DFT results

CaIn2PbBr6 (R3), neutral missing In atom (site 1 of 2), cell size N_atoms = 30 by DFT-LDA => net spin moment of the cell 0.997 μB, largest spin moment on one atom 0.365 μB
A15 Cr3Pt, Pt-site Mn, substituted fraction x = 1/8 by HSE06 hybrid DFT (remark: doubtful: the cells may differ in a second way, such as a distortion that only some of them made, so their differences needn't come from the stated change) => substitution energy 0.90 eV
delafossite AgAlO2 (R-3m), P substituting for Al, 1 in 7 by HSE06 hybrid DFT (remark: doubtful: it includes the strain energy of another functional's geometry) => substitution energy 5.13 eV
CoNi3Cu4 (P-4m2), neutral missing Ni atom (next to 2 Co, 8 Cu and 2 Ni), 32-atom simulation cell, with respect to the elemental phases by r2SCAN meta-GGA => defect formation energy 1.18 eV
SrCoRuGe2 (I-4m2), neutral Ge vacancy, 25-atom cell by HISS => density of states within about 0.4 eV of the Fermi level 0.277 states/eV per atom
Cs2VBr6 (Fm-3m), vanadium-site Pb, substituted fraction x = 1/4 by PBEsol+DMFT => largest lasting moment of a d shell in the paramagnet 1.121 μB, largest instantaneous moment of a d shell 1.746 μB
CrSeI (P2_1/m), Se-site S, substituted fraction x = 1/8 by LAK => calculated widest gap near the Fermi level 1.080 eV, calculated gap between filled and empty levels 1.080 eV
Ba2P7Br (P2_1/m), neutral missing P atom (site 5 of 5), 40-atom simulation cell, with respect to the elemental phases by r2SCAN meta-GGA => defect formation energy 1.67 eV
CrRh3 (Pm-3m) by DFT (PBEsol) => volume 13.1 Å³/atom
Hf3VS4Se4 (Pm) by DFT-LDA => net moment 0.09 μB/atom
Sb2H8IBr (P4mm) by PET-OMAD-S+D3(BJ) (machine-learned potential) => energy of formation 0.05 eV/atom
PdNi2B (Cmcm), B-site Ga, substituted fraction x = 1/6 by r2SCAN+SOC => density of states within about 0.4 eV of the Fermi level 0.729 states/eV per atom
HfZr4Se7Te3 (P3m1), Se-site P (site 7 of 7), substituted fraction x = 1/21 by HSE12s => density of states within about 0.4 eV of the Fermi level 0.143 states/eV per atom
Y3Zn (P4/mmm), Zn-site Cu, substituted fraction x = 1/8 by r2SCAN meta-GGA => substitution energy 0.42 eV
Nb2Co5Ir (I4/mmm) by r2SCAN+rVV10 => energy of formation -0.10 eV/atom
As2S2Se (P2_1/c), two-dimensional crystal, number of layers: 2 by rMGGAC => ionization energy 6.03 eV
L10 AuCu (P4/mmm), Au-site Li, substituted fraction x = 1/16 by DFT (PBEsol) => density of states within about 0.4 eV of the Fermi level 0.291 states/eV per atom
Sc4IrRh3Pt4Zn4 (P-43m) by DFT (PBEsol) => calculated band gap 0.00 eV
Ta4Mo3 (R-3m), neutral Mo-on-Ta antisite (site 1 of 2), cell size N_atoms = 28 by DFT (PBEsol) => density of states within about 0.4 eV of the Fermi level 0.703 states/eV per atom
2H-SiC (P63mc) by DFT (PBEsol) => onset of strong absorption (10 per μm) 4.756 eV, reflectance at 589 nm 22.92 %, refractive index at 589 nm 2.837, extinction coefficient at 589 nm 0.000, refractive index at 193 nm 3.932, extinction coefficient at 193 nm 2.785; vs experiment: refractive index 2.6686 (2H, at 500 nm)
AlB2N2P (P3m1) by TPSS (remark: doubtful: the k-mesh, or the interpolation on it, may be too coarse) => density of states within about 0.4 eV of the Fermi level 0.065 states/eV per atom
La3Pt4Ge2 (C2/m) by r2SCAN meta-GGA => density of states within about 0.4 eV of the Fermi level 0.630 states/eV per atom
Ba2Bi2S5 (C2/m), neutral H interstitial, 36-atom cell, from the pure elements by r2SCAN+SOC (remark: doubtful: it includes the strain energy of another functional's geometry) => defect formation energy 0.69 eV
Ca4RhPd3 (P4/mmm), neutral missing Pd atom (site 2 of 3), cell size N_atoms = 32 by HSE06 hybrid DFT => density of states within about 0.4 eV of the Fermi level 0.309 states/eV per atom
Cd4HgSeTe4(010) surface (Cm), 6.8 Å thin film by DFT-LDA => ionization energy 5.34 eV
Zr8N2O (C2/m), neutral Zr vacancy (12-fold site), 33-atom cell, from the pure elements by HSE06 hybrid DFT (remark: doubtful: it includes the strain energy of another functional's geometry) => defect formation energy 2.93 eV
TiNb3C3 (R3m), neutral missing Ti atom, 28-atom simulation cell, with respect to the elemental phases by PET-OMat-S (machine-learned potential) => defect formation energy 4.57 eV
TaVMn2Ir2Al2 (P-4m2), neutral Ir-on-vanadium antisite, cell size N_atoms = 32 by DFT (PBEsol) => density of states within about 0.4 eV of the Fermi level 0.362 states/eV per atom
Sc2Co3Al (P63/mmc), (10-10) surface, 13.0 Å film by DFT (PBEsol) (remark: doubtful: the cells may be in different spin or electronic states, so their differences needn't come from the stated change) => density of states within about 0.2 eV of the Fermi level 1.208 states/eV per atom, spin polarisation near the Fermi level -25.34 %
Sc5MnCu4(101) surface (P4/mmm), 12.5 Å thin film by EV93 => net moment 0.21 μB/atom
MgTi4InN2 (P-6m2), (11-20) surface, 6.1 Å film by HSE06 hybrid DFT => calculated band gap 0.00 eV
NiPS(001) surface (P2_1/c), 10.9 Å thin film by MACE-MPA-0 (machine-learned potential) => surface energy 0.45 J/m2